First-principles data

We ran LDA on trigonal ZnPb$_{2}$Se$_{2}$Te (space group P-3m1) and found that its E$_{form}$ is -0.4 eV/atom.
When tetragonal ZnAg$_{2}$SiSe$_{4}$ (space group I-4) is calculated with PBEsol, the E$_{form}$ is -0.4 eV/atom.
We ran PBEsol on monoclinic Ga$_{3}$InSb$_{3}$As (space group Cm) and found that its E$_{form}$ is -0.1 eV/atom.
We ran r²SCAN on monoclinic bismuth tetratitanate (Bi$_{2}$Ti$_{4}$O$_{11}$) (space group C2/m) and found that its E$_{form}$ is -2.8 eV/atom.
When monoclinic HgAu$_{2}$SiS$_{2}$Se$_{2}$ (space group C2) is calculated with rev-vdW-DF2, the E$_{form}$ is -0.2 eV/atom.
When CaYAsS (space group R3m) is calculated with PET-OMAD-S (machine-learned potential), the E$_{form}$ is -1.8 eV/atom.
When monoclinic Ge$_{4}$O$_{2}$SBr$_{2}$ (space group C2/m) is calculated with MACE-MPA-0 (machine-learned potential), the E$_{form}$ is -0.8 eV/atom.
When hexagonal GaInHf$_{4}$N$_{2}$ (space group P-6m2) is calculated with SevenNet-0 (machine-learned potential), the E$_{form}$ is -1.1 eV/atom.
We ran HSE06 on tetragonal Mo$_{5}$GeSi$_{4}$ (space group P4/mmm) (remark: doubtful: it includes the strain energy of another functional's geometry) and found that its E$_{form}$ is 0.0 eV/atom.
We ran LDA on orthorhombic Al$_{4}$AsSb$_{3}$ (space group Pmm2) and found that its E$_{form}$ is -0.3 eV/atom.
When Bi2Sb2SeSTe4 (space group P2/m) is calculated with SCAN (remark: doubtful: it includes the strain energy of another functional's geometry), the E$_{form}$ is -0.2 eV/atom.
We ran r²SCAN on tetragonal Mg$_{4}$BaGe$_{2}$Si (space group P4/mmm) and found that its E$_{form}$ is -0.4 eV/atom.
We ran PET-MAD-S 1.6+D3(BJ) (machine-learned potential) on In8P4As3Sb (space group P3m1) and found that its E$_{form}$ is -0.3 eV/atom.
When monoclinic SnZn$_{2}$Ge$_{2}$O$_{8}$ (space group C2/m) is calculated with PBEsol, the E$_{form}$ is -1.6 eV/atom.
We ran PBEsol on cubic cesium hexafluorotantalate (CsTaF$_{6}$) (space group Fm-3m) and found that its E$_{form}$ is -3.3 eV/atom.
When tetragonal BiMgBaH (space group P4/nmm) is calculated with HSE06, the E$_{form}$ is -0.8 eV/atom.